DFT results

orthorhombic WNiB2 (Amm2) was studied in r2SCAN, where its shear modulus equals 145 GPa and its Young's modulus equals 376 GPa. Within r2SCAN, tetragonal KInTe2 (I4/mcm) is found to have a shear modulus of 11.8 GPa and a Young's modulus of 29.2 GPa. Bi2Te (P-3m1) was studied in r²SCAN+D4, where its shear modulus equals 18 GPa and its Young's modulus equals 45 GPa. hexagonal Ti5CuBi3 (P6_3/mcm) was studied in r2SCAN, where its shear modulus equals 63 GPa and its Young's modulus equals 158 GPa. Within r2SCAN, monoclinic SrGe2O5 (C2/c) is found to have a shear modulus of 28 GPa and a Young's modulus of 71 GPa. Within r2SCAN, hexagonal SrCu3Si2 (P6/mmm) is found to have a shear modulus of 47 GPa and a Young's modulus of 122 GPa. rhombohedral Y2SCl2 (R-3m) was studied in r²SCAN+D4, where its shear modulus equals 13 GPa and its Young's modulus equals 35 GPa. tetragonal Ba2GdCu3O6 (P4/mmm) was studied in r²SCAN+U, where its shear modulus equals 46 GPa and its Young's modulus equals 122 GPa. Within r2SCAN, Er6Cu16Al7 (Fm-3m) is found to have a shear modulus of 62 GPa and a Young's modulus of 156 GPa. Within PBEsol, HfZr4N5 (I4/m) is found to have a shear modulus of 161 GPa and a Young's modulus of 404 GPa. Within PBEsol, hexagonal TiVGaN (P6_3mc) is found to have a shear modulus of 124 GPa and a Young's modulus of 303 GPa. hexagonal CaTa4O11 (P6_322) was studied in r2SCAN, where its shear modulus equals 57 GPa and its Young's modulus equals 155 GPa. Within r²SCAN+rVV10, tetragonal CuGa5Te8 (P-42m) is found to have a shear modulus of 23 GPa and a Young's modulus of 57 GPa. Within r2SCAN, Mg6InGa3 (P21/m) is found to have a shear modulus of 21 GPa and a Young's modulus of 55 GPa. Within r²SCAN+rVV10, orthorhombic ScGeTe4 (Cmc2_1) is found to have a shear modulus of 15 GPa and a Young's modulus of 38 GPa. Within PBEsol, cubic Ca3Rh4Ga4 (I-43m) is found to have a shear modulus of 36 GPa and a Young's modulus of 97 GPa.